Q: What does HSE give for calcium chloride in No. 225?
A: The computed energy gap is 6.30 eV.
Experimentally, CaCl2 (Pnnm) has a band gap of 10.5 eV (single crystal, XPS and quantum yield).

Task: estimate the MACE-MPA-0 (machine-learned potential) result for ordered Al2Sb0.5As0.5Bi in No. 115 (superlattice with a 1 + 1 repeat).
Answer: elastic constant C44 26.11 GPa, Hill-averaged Poisson ratio 0.324, polycrystalline P-wave velocity 3.915 km/s, transverse wave speed cT in a polycrystalline solid 1.996 km/s and Debye temperature from elastic constants 215.0 K